DFT results

Calculations on the Sc_{Ga} defect in ZnInGaO4 [R3m] (ordered host, 1×10²⁰ defects per cm³ in charge state 0) with r2SCAN + T-matrix and Boltzmann transport (remark: this method missed its lab check; the real, disordered material conducts heat much less well) yield a lattice thermal conductivity along the c axis at room temperature of 17.0 W m-1 K-1.
With r2SCAN + T-matrix and Boltzmann transport, we obtain for the Ca_{C} defect in zinc-blende SiC (off-centre Ca configuration with q = +2, phonon–electron scattering omitted) (remark: this method missed its lab check on dopants that give free carriers; the defect's scattering is probably a little low; may not be converged in the phonon mesh; rough, as it's largely extrapolated to long waves) a κL at room temperature with 1 × 10²¹ defects/cm³ of 76.7 W m-1 K-1.